When the (102) facet of AgCd2InS4 (I-4) is calculated with r²SCAN+rVV10, the specific surface energy is 0.59 J/m2. We ran Boltzmann equation in PET-OMat, on a structure that the potential relaxed and DFT didn't on Mg3FeO4 (Pm-3m) (temperature: 300, grain: 20) and found that its coherence (tunnelling) conductivity normalised to total κL at 300 K (BTE, MLIP force constants) is 4.27 %, its Γ_4ph/Γ_total of heat-carrying modes (300 K, BTE, ML potential) is 7.9 %, its phonon mean free path at which the normalized cumulative κL reaches 0.5 (BTE with an MLFF, T = 300 K) is 45.5 nm, its a-axis lattice thermal conductivity at 300 K (BTE, machine-learned potential) is 17.83 W/(m K), its lattice thermal conductivity along the b axis at 300 K from the Boltzmann transport equation with a machine-learning potential is 17.83 W/(m K) and its c-axis phonon thermal conductivity κph at T = 300 K (Boltzmann transport equation, MLFF) is 17.83 W/(m K).